Within v2-sregTM, the PdK4As2(11-20) surface (R-3m) (thickness t = 8.3 Å) is found to have a density of states within about 0.2 eV of the Fermi level of 0.851 states/eV per atom.
Within HSE, Sn incorporated on the Mg sublattice in AuNi2MgN (P4/mmm) (1 out of 6) is found to have a density of states within about 0.4 eV of the Fermi level of 0.312 states/eV per atom.
Within HSE, a (101)-oriented film of Zn3Au2Ni (thickness t ≈ 9 Å (ordered-cell indices), Pt substitution at the outermost Au sites) (remark: doubtful) is found to have a density of states within about 0.2 eV of the Fermi level of 0.263 states/eV per atom.
In4SiCS2 (I-42m) was studied in r²SCAN, where its volume equals 23.8 Å³ per atom.
Y5LaSb3As3 (Cm) was studied in MS-PBEl (remark: doubtful: it includes the strain energy of another functional's geometry), where its energy of formation equals -1.40 eV per atom.
Within HISS, Li incorporated on the Bi sublattice in monoclinic TaBiBa2O6 (1 out of 4) is found to have a calculated gap between filled and empty levels of 1.922 eV.
Within r²SCAN, Ni incorporated on the Cr sublattice (site 2 of 3) in Cr5B6 (Cmmm) (1 out of 20) is found to have a density of states within about 0.4 eV of the Fermi level of 0.591 states/eV per atom.
Within rev-vdW-DF2, a neutral N interstitial in PdAg (P-6m2) (36-atom cell, Pd-rich) (remark: doubtful: it includes the strain energy of another functional's geometry) is found to have a defect formation energy of 1.97 eV.
A neutral Zr interstitial in Zr2NiAl8 (P4/mmm) (44-atom cell, from the pure elements) was studied in TM (remark: doubtful: it includes the strain energy of another functional's geometry), where its defect formation energy equals -0.63 eV.
Within r²SCAN, Sb substituting for Hf in a sheet of HfTaS2Se2 (1 in 6) is found to have a lattice constant a of 3.587 Å, a lattice constant b of 6.293 Å, a height between the outermost atoms of 3.170 Å, a mean distance from the doped site to its 6 nearest neighbours of 2.696 Å and a change in area per atom of 2.318 %.
Within GGA-PBEsol, a neutral Sc-site vacancy (8-fold site) in AlCu2Sc3 (P4/mmm) (periodic cell with 24 atoms) is found to have a density of states within about 0.4 eV of the Fermi level of 0.732 states/eV per atom.
the Rb(001) surface (I4/mmm) (thickness t = 10.7 Å) was studied in r2SCAN+SOC (remark: doubtful), where its density of states within about 0.2 eV of the Fermi level equals 1.104 states/eV per atom.
the In3Au2IrY3(10-10) surface (P-62m) (thickness t = 19.8 Å) was studied in v2-sregTM, where its density of states within about 0.2 eV of the Fermi level equals 0.754 states/eV per atom.
A 2D slab of Bi2PbS4 (R-3m) (1 ML) was studied in r2SCAN+rVV10, where its energy of formation equals -0.52 eV per atom.
Within HSE12s, the Nb2CSb(11-20) surface (R-3m) (thickness t = 9.8 Å) is found to have a work function of 4.04 eV.
SrCaNI (R-3m) was studied in HSE, where its energy of formation equals -1.20 eV per atom.